Calculated properties

* Eu-Ga-Al compound EuGa$_2$Al$_2$ (space group I4/mmm), (100)-oriented surface, thickness t = 8.4 Å: r2SCAN net magnetic moment μ 1.46 μB per atom
* NaBaScSi$_2$O$_7$ (space group P2$_1$/m), N replacing O (N$_{\mathrm{O}}$) (site 1 of 5), on 1 of 14 sublattice sites: r2SCAN substitutional energy 5.03 eV
* Zr3Nb2N5 (space group C2/m): HSE06 (remark: doubtful: it includes the strain energy of another functional's geometry) E$_{form}$ -1.54 eV atom⁻¹
* SiGe (space group Fmmm): BEEF-vdW (remark: doubtful: the gap is so narrow that the bands may be crossed or inverted) theoretical band gap E$_g$ 0.11 eV; vs measured: Si0.5Ge0.5 (alloy, amorphous): optical gap 1.43 eV (film, hydrogenated a-Si,Ge:H, about 50 at.% Ge, magnetron sputtered, Tauc plot)
* Cd4Se3Te (space group Cm): PET-OMAD-S+D3(BJ) (machine-learned potential) E$_{form}$ -0.42 eV atom⁻¹
* Cd$_2$Zn$_4$S$_3$Se$_3$ (space group Pmm2), As replacing Se (As$_{\mathrm{Se}}$) (site 2 of 3), on 1 of 6 sublattice sites: HSE06 substitutional energy 2.45 eV
* In$_6$Se$_7$S (space group R3m), dopants on mutually distant sites: HSE06+D3(BJ) (remark: doubtful: it includes the strain energy of another functional's geometry) pair interaction energy (negative = attractive) 0.094 eV
* Nb3ZnMgIn (space group I4/mmm): LDA DOS near E$_F$ (about ±0.4 eV) 0.529 states/eV per atom
* Al$_2$GaPAs$_2$ (space group Imm2), (010)-oriented surface, thickness t = 5.9 Å: r2SCAN mean NN distance 2.394 angstrom, slab thickness between the outermost nuclei 4.421 angstrom, closest atom–atom distance 2.368 angstrom
* palladium nickel boride PdNi$_2$B (space group Cmcm), (010)-oriented surface, thickness t = 8.3 Å: HSE06 (remark: doubtful: it includes the strain energy of another functional's geometry) specific surface energy 1.73 J m-2
* Ti2MoCu (space group Fm-3m), (110) surface, 4.3 Å film: PBEsol work function 4.30 eV
* strontium rhodium phosphide SrRh$_4$P$_3$ (space group P4/mmm), neutral Sr vacancy defect (Vac$_{\mathrm{Sr}}$), 32 atoms per supercell: r2SCAN+SOC DOS near E$_F$ (about ±0.4 eV) 0.360 states/eV per atom
* SnGeSTe (space group Pm), neutral Ge vacancy defect (Vac$_{\mathrm{Ge}}$), vs. pure elements, 32 atoms/cell: PBEsol formation energy -0.55 eV
* ZnInNO (space group Pmc2$_1$), (010)-oriented surface, thickness t = 11.6 Å: r2SCAN+D4 IP 5.58 eV
* hafnium gallium carbide Hf$_{10}$Ga$_6$C (space group P$\bar{3}$1m), neutral native Ga interstitial (Ga$_{\mathrm{i}}$), 34 atoms per supercell: HSE12s DOS near E$_F$ (about ±0.4 eV) 0.535 states/eV per atom
* Ti-Ta-Bi compound Ti$_2$TaBi (space group P4/mmm), (110)-oriented surface, thickness t = 12.3 Å: SCAN+rVV10 work function 4.31 eV
* 9R-BaRuO3 (space group R-3m), Y substituting for Ba (site 2 of 2), 1 in 6: HSE06 (remark: doubtful: the cell isn't fully relaxed) DOS near E$_F$ (about ±0.4 eV) 0.219 states/eV per atom
* LiNbO3-type MgTiO$_3$, Ru replacing Ti (Ru$_{\mathrm{Ti}}$), on 1 of 8 sublattice sites: PBEsol (remark: doubtful: differences from other cells or methods may come from unequal k-meshes, smearings or other settings) highest spin magnetic moment among all atomic sites 1.164 μ_B
* Ac4O4BrCl3 (space group I4mm): r2SCAN highest Γ-point phonon frequency of the simulation cell 490.6 cm⁻¹, excess enthalpy over a mechanical mixture of P4/nmm AcOBr and P4/nmm AcOCl 5.157 meV atom⁻¹
* strontium silver gold oxide Sr$_2$AgAuO$_4$ (space group C2/m), Na replacing Sr (Na$_{\mathrm{Sr}}$), on 1 of 6 sublattice sites: optB88-vdW (remark: doubtful: it includes the strain energy of another functional's geometry) substitutional energy 3.97 eV
* Mo4S2SeTe5 (space group P3m1), neutral Mo vacancy (site 2 of 4), 36-atom cell: vdW-DF2 theoretical energy gap between occupied and unoccupied states 0.000 eV
* Nb-W-Mo compound NbW$_2$Mo$_8$ (space group C2/m), neutral antisite Nb on the W sublattice (Nb$_{\mathrm{W}}$), 33 atoms per supercell: r2SCAN mean outward displacement of first-shell atoms from the defect site 0.018 angstrom, maximum host-atom displacement 0.021 angstrom
* V7Mo (space group R-3m), Ti substituting for Mo, 1 in 4: PBEsol DOS near E$_F$ (about ±0.4 eV) 1.485 states/eV per atom
* Ta3C2 (space group R-3m), (11-20) surface, 6.2 Å film: r2SCAN mean NN distance 2.098 angstrom, slab thickness between the outermost nuclei 4.682 angstrom, closest atom–atom distance 2.034 angstrom
* wurtzite MgSe (space group P6$_3$mc), Bi replacing Mg (Bi$_{\mathrm{Mg}}$), on 1 of 24 sublattice sites: PBEsol net spin magnetisation per cell 1 μ_B, highest spin magnetic moment among all atomic sites 0.326 μ_B
* V-Mo compound VMo$_3$ (space group Immm), (010)-oriented surface, thickness t = 6.5 Å: HSE12s (remark: doubtful) DOS near E$_F$ (about ±0.2 eV) 0.820 states/eV per atom
* La-Y-Ag-Al compound LaY$_2$Ag$_6$Al$_6$ (space group Fmmm): r2SCAN+D3(BJ)-ATM (remark: doubtful: it includes the strain energy of another functional's geometry) excess enthalpy over a mechanical mixture of I4/mmm YAg$_2$Al$_2$ and I4/mmm LaAg$_2$Al$_2$ 0.292 meV atom⁻¹
* YSc2ZrSb2 (space group I4mm), (100) surface, 4.2 Å film: HSE12s theoretical band gap E$_g$ 0.00 eV
* sodium aluminum arsenide Na$_3$AlAs$_2$ (space group Ibam), Sn replacing As (Sn$_{\mathrm{As}}$), on 1 of 16 sublattice sites: LDA (remark: doubtful: it includes the strain energy of another functional's geometry) substitutional energy 1.99 eV
* Sr-Y-Zn compound Sr$_3$YZn$_4$ (space group P4/mmm), (110)-oriented surface, thickness t = 5.3 Å: PBEsol specific surface energy 0.69 J m-2
* Sr3Pt4Ge2 (space group C2/m), K substituting for Sr (12-fold site), 1 in 9: r2SCAN DOS near E$_F$ (about ±0.4 eV) 0.408 states/eV per atom
* indium telluride In$_3$Te (space group Pnma): PET-OMAD-S (machine-learned potential) volume 27.7 Å³/atom